Computed values

Calculations on a H interstitial in Si-I (charge 0, spin 1/2, about D3d symmetry, nucleus: Si with 4 Si at 2.34 to 2.36 Å, 3.55 Å from the atom with the most spin, mean of 6 alike) with DD-PBE0 on HSE06 geometries (remark: this charge is never the stable one; probably depends on the cell's size) yield an atomic spin population (Voronoi partitioning) of 0.014 electrons.
Calculations on one Nb atom on free-standing monolayer 1H-TaS2 with O in place of one S of the upper face with RPBE on rev-vdW-DF2 geometries (remark: the same calculation in r2SCAN+rVV10 missed its lab check) yield an adsorption energy at the most stable site, relative to the isolated atom (positive = bound) of 6.16 eV, an energy at the penetration transition state, referenced to the free atom of -3.10 eV, an energy at the most stable site relative to an adatom on the pristine sheet of -0.35 eV and a transition-state energy of through-layer migration, adatom on the pristine layer as reference of 2.72 eV.
With r²SCAN+rVV10//rev-vdW-DF2, we obtain for Al(CH$_{3}$)Cl$_{2}$ adsorbed on the Ru(0001) surface (remark: the same calculation in rev-vdW-DF2 missed its lab check on binding energies; a bond is so stretched that an adsorbate may be little more than its pieces; some starts fell apart, so it may be short-lived) a free energy of adsorption with harmonic vibrational contributions at 200 °C and 10 Pa of -1.53 eV, a free energy of adsorption with harmonic vibrational contributions at 300 °C and 10 Pa of -1.27 eV and a free energy of adsorption with harmonic vibrational contributions at 400 °C and 10 Pa of -1.02 eV.
With rev-vdW-DF2, we obtain for (CH$_{3}$)$_{3}$CN on the Si-precovered (16.9 atoms nm⁻²), Si-terminated tetragonal MoSi$_{2}$(112) surface (1.24 nm² cell) (remark: this method missed its lab check on clean surfaces; the surface itself rearranges; the layer rearranges into a lower form than its reference) a formation energy referenced to gas-phase CH$_{4}$, NH$_{3}$ and H$_{2}$ of 1.40 eV and a weakening of adsorption relative to the clean surface (positive if weaker) of -0.30 eV.
With r²SCAN-D4//ωB97X-D3(BJ), we obtain for the BBr$_{2}$(thf)⁻/BBr$_{3}$(thf) DEA channel (gas phase, Br atom loss, product anion as loosely associated fragments) (thf: tetrahydrofuran) (remark: not checked against measurements) a thermochemical reaction threshold ΔE(0 K) of 3.18 eV.
Calculations on a Zn atom (bonded to 4 O; 3.45 Å from the defect) at an O vacancy (charge 0; the missing O was bonded to 1 In, 1 Ga and 1 Zn; nearest metals In at 1.1 Å, Zn at 1.8 Å, Ga at 2.9 Å, Zn at 3.1 Å and Zn at 3.3 Å) in a-InGaZnO (In:Ga:Zn = 1:1:4) with r²SCAN (remark: not checked against measurements; a learned potential made the glass; with the core hole its sign may differ) yield an initial-state ΔBE(Zn 1s) vs. the Zn mean in the defect-free film of 0.32 eV and a change in the atom's initial-state Zn 1s binding energy on introducing the defect of 0.20 eV.
With r²SCAN, we obtain for Rh on Ti's site at the top of the slip by 1/3[-12-10] on (10-10) in Ti (P63/mmc) (remark: not checked against measurements; this method probably overstates the magnetism) an E$_{seg}$ at the site nearest the fault plane, negative for binding of -0.356 eV and an E$_{seg}$ at the most stable site near the fault, negative for binding of -0.564 eV.
Calculations on the P + Lu system (two neutral atoms in free space) (lowest electronic state found, head-on collision, by centre-of-mass energy) with scalar-relativistic Hartree-Fock (remark: not checked against measurements) yield a distance of closest approach at 1 eV of 1.965 angstrom, a distance of closest approach at 3 eV of 1.843 angstrom, a distance of closest approach at 10 eV of 1.610 angstrom, a distance of closest approach at 30 eV of 1.337 angstrom, a distance of closest approach at 100 eV of 1.050 angstrom and a distance of closest approach at 300 eV of 0.801 angstrom.
With HSE06 on r²SCAN+rVV10 geometries, we obtain for antipolar orthorhombic (Pbca) HfO2 with Ce on 6.25% of the cation sites, with the dopants filling adjacent cation planes in turn, normal to the polar phase's c axis (stress-free, Hf30Ce2O64 cell) (remark: not checked against measurements) an E$_{HOMO}$ − E$_{HOMO}$(polar Pca2_1 phase), anion-aligned of -0.12 eV and a ΔE$_{C}$ relative to the polar Pca21 phase (aligned at the anions) of -0.03 eV.
With PBEsol + Landauer transport, we obtain for H solute at the Σ19(116)[1$\bar{1}$0] symmetric tilt GB in bcc Mo (interstitial, 3.27 solute atoms per nm²) (remark: the same calculation in r2SCAN missed its lab check on pure metals' clean boundaries; may not be converged) an impurity-induced excess boundary resistance (resistance × area) of -0.030 fΩ m², an ASR (area-specific resistance) of 0.790 fΩ m², an average reflection probability R of 50.2 % and a ballistic Landauer conductance per unit area of 0.6352 ×10¹⁵ S/m².
With scalar-relativistic ωB97M-V, we obtain for the Cl + Ir system (two neutral atoms in free space) (lowest electronic state found, head-on collision, by centre-of-mass energy) (remark: not checked against measurements; lacks spin-orbit coupling, which matters here) a distance of closest approach at 1 eV of 1.681 angstrom, a distance of closest approach at 3 eV of 1.619 angstrom, a distance of closest approach at 10 eV of 1.483 angstrom, a distance of closest approach at 30 eV of 1.296 angstrom and a distance of closest approach at 100 eV of 1.055 angstrom.
Calculations on a freestanding 1.7-nm-thick (001)-oriented thin film of TiSi$_{2}$ (#70) (with a the shortest axis and c the longest, 8 atomic layers, 300 K, current along [1-10]) with PBEsol on rescaled r²SCAN geometries (remark: not checked against measurements) yield a ballistic conductance normalised to width of 10.2 G₀/nm, a Sharvin conductance per unit area of 0.467 ×10¹⁵ S/m², a Sharvin conductance per unit area relative to the bulk value of 0.748 and a σ/σ$_{bulk}$ in the constant relaxation time approximation with τ = τ$_{bulk}$ of 0.492.